Computed values

formula & theory & remark & result \\
\hline
Ru on Nb(110) in pseudomorphic registry & GGA-PBEsol & the same calculation in r2SCAN+rVV10 missed its lab check on wetting & ΔE$_{f}$ (ML 1) per atom vs. unstrained bulk metal, negative for wetting 0.17 eV; incremental formation energy per atom of layer 2 vs. unstrained bulk metal 0.78 eV; incremental formation energy per atom of layer 3 vs. unstrained bulk metal 0.44 eV; first-monolayer wetting energy per unit area relative to the bulk metal (negative = wetting) 0.37 J/m²; −E$_{ads}$ per atom for the first monolayer, relative to free atoms (positive = bound) 7.59 eV; energy per atom to bury the first monolayer beneath the top substrate layer -0.16 eV \\
Ta on Rh(111) in pseudomorphic registry & GGA-PBEsol & the same calculation in r2SCAN+rVV10 missed its lab check on wetting & ΔE$_{f}$ (ML 1) per atom vs. unstrained bulk metal, negative for wetting 0.21 eV; incremental formation energy per atom of layer 2 vs. unstrained bulk metal 0.30 eV; incremental formation energy per atom of layer 3 vs. unstrained bulk metal 0.52 eV; first-monolayer wetting energy per unit area relative to the bulk metal (negative = wetting) 0.53 J/m²; −E$_{ads}$ per atom for the first monolayer, relative to free atoms (positive = bound) 8.73 eV; energy per atom to bury the first monolayer beneath the top substrate layer -0.94 eV \\
Os on W(100) in pseudomorphic registry & rev-vdW-DF2 & the same calculation in r2SCAN+rVV10 missed its lab check on wetting & ΔE$_{f}$ (ML 1) per atom vs. unstrained bulk metal, negative for wetting -0.44 eV; incremental formation energy per atom of layer 2 vs. unstrained bulk metal 1.19 eV; incremental formation energy per atom of layer 3 vs. unstrained bulk metal 0.76 eV; first-monolayer wetting energy per unit area relative to the bulk metal (negative = wetting) -0.70 J/m²; −E$_{ads}$ per atom for the first monolayer, relative to free atoms (positive = bound) 9.15 eV; energy per atom to bury the first monolayer beneath the top substrate layer 0.87 eV \\
Cu grown pseudomorphically on TiN(111), with O filling all sites of the next N layer & GGA-PBEsol & the same calculation in r2SCAN+rVV10 missed its lab check on wetting; an idealized termination & ΔE$_{f}$ (ML 1) per atom vs. unstrained bulk metal, negative for wetting 1.50 eV; incremental formation energy per atom of layer 2 vs. unstrained bulk metal 0.02 eV; incremental formation energy per atom of layer 3 vs. unstrained bulk metal 0.38 eV; first-monolayer wetting energy per unit area relative to the bulk metal (negative = wetting) 3.11 J/m²; −E$_{ads}$ per atom for the first monolayer, relative to free atoms (positive = bound) 2.58 eV \\